Simulation summary

Q: What does r2SCAN with HSE06 band edges give for magnesium-site iron in MgSiAsP [No. 9]?
A: The zero-phonon line (ZPL) for electron capture at q = +1 is 1.46 eV, the relaxation energy for electron capture in charge state +1 is 0.12 eV, the peak photon energy emitted if electron capture by the +1 charge state is radiative is 1.34 eV and the emission linewidth at 300 K for electron capture by the +1 charge state is 0.19 eV.

Q: What does r2SCAN with HSE06 band edges give for scandium-site magnesium in BaSc₂Si₃O₁₀ [No. 11] (growth conditions most conducive to defect formation)?
A: The defect formation energy at the valence band maximum (q = +1) is 1.49 eV, the defect formation energy at the valence band maximum (q = 0) is 1.85 eV and the defect formation energy at the valence band maximum (q = -1) is 3.08 eV.

Q: What does r2SCAN+rVV10 give for a neutral missing tellurium atom in Y₃NTe₃ [No. 14] (lattice site 4e, (x, y, z) = (0.01, 0.23, 0.69), at the Te-rich chemical potential)?
A: The E_f (unrelaxed) is 4.17 eV and the total magnetic moment change ΔM is 0.0 Bohr magnetons.

Q: What does r2SCAN give for Ti₈Al₄CN₃(101̄1) surface [No. 164] (Ti termination above Al, Ti, C, Ti, Al, N and Ti and, on the other side, Al termination above Ti, Ti, Al, N and Ti)?
A: The mean E_surf is 2.02 J/m2 and the mean tensile surface stress τ (in-plane average) is 1.7 N/m.